Within DFT (r2SCAN), tetragonal Sr2Th2GeSe3 [I4/mmm, No. 139] is found to have a calculated density of 6.93 g/cm³, a ΔE vs. competing phases of 128 meV/atom, a cohesive energy of 5.12 eV atom⁻¹ and a density of states at the Fermi level of 0.39 per eV per atom.

The (0 0 1) facet of monoclinic trivanadium tetrasulfide [C2/m, No. 12] was studied in the study of adsorption in HSE06+D4 (starting from r²SCAN's structures), where its E_ads(N) from HSE06+D4 equals -0.94 eV.